Simulation summary

crystal, symmetry, system, functional, remark, result
filled skutterudite EuFe4Sb12, -, "neutral O interstitial defect, 34-atom cell", HSE06, not the ground state, total spin magnetic moment of the cell 22.18 μB; largest atomic spin magnetic moment 6.891 μB
Co3Cu3S8, "R-3m, no. 166", "Fe substituting for Cu (6-fold site), 1 in 6", HSE06, -, total spin magnetic moment of the cell 2.16 μB; largest atomic spin magnetic moment 2.235 μB
RbNaAgSb, "P21/m, no. 11", "neutral antisite Ag on the Sb sublattice, 32-atom cell", PBEsol, doubtful, total spin magnetic moment of the cell 0.198 μB; largest atomic spin magnetic moment 0.008 μB
U2Co3Si, "P63/mmc, no. 194", "Ni substituting for Co, 16.7% Ni", r2SCAN, doubtful, total spin magnetic moment of the cell 5.123 μB; largest atomic spin magnetic moment 1.325 μB
Ga2AlB2As5, R3m, "Cd substituting for Ga (site 2 of 2), 1 in 6", HSE06, doubtful, total spin magnetic moment of the cell 0.000 μB; largest atomic spin magnetic moment 0.000 μB
lanthanum zirconate, "Fd-3m, no. 227", "Br substituting for O (next to 4 La), 1 in 28", PBEsol, -, total spin magnetic moment of the cell 1 μB; largest atomic spin magnetic moment 0.094 μB
Cu3Ga3SiSe8, "P-4, no. 81", "Mn substituting for Cu (site 2 of 2), 1 in 6", BEEF-vdW, "doubtful: the moment doesn't fit the electron count, so bands are partly filled on this k-mesh", total spin magnetic moment of the cell 4.217 μB; largest atomic spin magnetic moment 3.871 μB
Mg2CrCo3S8, "R-3m, no. 166", "neutral Mg vacancy defect, 28-atom cell", PBEsol, not the ground state, total spin magnetic moment of the cell 4 μB; largest atomic spin magnetic moment 2.647 μB
USbTe, "P4/nmm, no. 129", "Se substituting for Te, 1 in 8", HSE06, -, total spin magnetic moment of the cell 21.82 μB; largest atomic spin magnetic moment 2.659 μB
CrMn2AuN, P2, "As substituting for Au, 1 in 6", HISS, -, total spin magnetic moment of the cell 0.465 μB; largest atomic spin magnetic moment 3.730 μB
K3H2F, "I4/mmm, no. 139", "neutral K vacancy defect (next to 4 F and 2 H), 30-atom cell", r2SCAN, -, total spin magnetic moment of the cell 1 μB; largest atomic spin magnetic moment 0.185 μB
Al7P3As3Sb, "Imm2, no. 44", "neutral P vacancy defect (site 2 of 3), 28-atom cell", HSE06, doubtful, total spin magnetic moment of the cell 0.000 μB; largest atomic spin magnetic moment 0.048 μB
tetragonal scheelite bismuth vanadate, -, "W substituting for vanadium, 1 in 4", rVV10+U, -, total spin magnetic moment of the cell 1 μB; largest atomic spin magnetic moment 0.519 μB
CaInAlF6, "P312, no. 149", "Na substituting for Ca, 1 in 6", PBEsol, "doubtful: the moment doesn't fit the electron count, so bands are partly filled on this k-mesh", total spin magnetic moment of the cell 0.767 μB; largest atomic spin magnetic moment 0.048 μB
CoNi2Ga6, "P-3m1, no. 164", "Fe substituting for Ni, 1 in 8", r²SCAN+rVV10, doubtful, total spin magnetic moment of the cell 1.625 μB
clinopyroxene CaZnGe2O6, "C2/c, no. 15", "In substituting for Ge, 1 in 8", r2SCAN, -, total spin magnetic moment of the cell 1 μB; largest atomic spin magnetic moment 0.421 μB
ordered Ga0.375Al0.625As, "Cm, no. 8", "neutral As vacancy defect (site 6 of 6), 32-atom cell", r2SCAN, -, total spin magnetic moment of the cell 0.930 μB; largest atomic spin magnetic moment 0.077 μB
FrBrCl3, "P1, no. 1", "neutral Cl vacancy defect (site 1 of 6), 30-atom cell", r2SCAN, -, total spin magnetic moment of the cell 1 μB; largest atomic spin magnetic moment 0.493 μB
Ga8TeSe5S2, P1, "Cd substituting for Ga (site 6 of 8), 1 in 16", HSE12s, doubtful, total spin magnetic moment of the cell 0.500 μB; largest atomic spin magnetic moment 0.072 μB
hafnium germanate, "I41/amd, no. 141", "neutral H interstitial defect, 36-atom cell", TM, -, total spin magnetic moment of the cell 1 μB; largest atomic spin magnetic moment 0.280 μB
LuF3, Pm-3m, "S substituting for F, 1 in 24", optB88-vdW, -, total spin magnetic moment of the cell 1 μB; largest atomic spin magnetic moment 0.875 μB
Y6IrO12, R-3, "Hf substituting for Y, 1 in 12", vdW-DF-cx, -, total spin magnetic moment of the cell 5 μB; largest atomic spin magnetic moment 1.358 μB
InNH5OF4, "P-1, no. 2", "neutral H vacancy defect (site 2 of 5), 24-atom cell", PBEsol+D3(BJ), -, total spin magnetic moment of the cell 1 μB; largest atomic spin magnetic moment 0.512 μB
ordered FrCl0.25Br0.75, "Pm-3m, no. 221", "Te substituting for Br, 1 in 12", BLYP, -, total spin magnetic moment of the cell 0.998 μB; largest atomic spin magnetic moment 0.422 μB